Simulation summary

Compound & Symmetry & Case & Theory & Remark & Result \\
\hline
monoclinic HfO2 & P21/c & As on O's site, charge -1, on the O site with 3 Hf at 2.04 to 2.14 Å & r2SCAN & such values missed their lab check & initial-state O 1s binding-energy shift from the perfect crystal (one atom 2.7 Å from the defect's centre) -0.49 eV; initial-state O 1s binding-energy shift from the perfect crystal (one atom 2.8 Å from the defect's centre, the lower in value of 2 sorts there) -0.43 eV; initial-state O 1s binding-energy shift from the perfect crystal (mean over 2 atoms 2.8 Å from the defect's centre, the higher in value of 2 sorts there) -0.31 eV; initial-state O 1s binding-energy shift from the perfect crystal (mean over 2 atoms 2.9 Å from the defect's centre) -0.36 eV; initial-state O 1s binding-energy shift from the perfect crystal (one atom 3.0 Å from the defect's centre) -0.14 eV; initial-state O 1s binding-energy shift from the perfect crystal (one atom 3.1 Å from the defect's centre) -0.20 eV \\
α-quartz SiO$_{2}$ & P3$_{2}$21 & F-on-O substitution neighboring an O monovacancy (FO–VO), net charge -1 e & r2SCAN & such values missed their lab check & initial-state O 1s binding-energy shift from the perfect crystal (one atom 1.9 Å from the defect's centre) -1.51 eV; initial-state O 1s binding-energy shift from the perfect crystal (one atom 2.1 Å from the defect's centre) -1.02 eV; initial-state O 1s binding-energy shift from the perfect crystal (one atom 2.3 Å from the defect's centre) -1.88 eV; initial-state O 1s binding-energy shift from the perfect crystal (one atom 2.8 Å from the defect's centre) -0.98 eV; initial-state O 1s binding-energy shift from the perfect crystal (one atom 3.0 Å from the defect's centre) -1.49 eV; initial-state O 1s binding-energy shift from the perfect crystal (one atom 3.1 Å from the defect's centre) -1.05 eV \\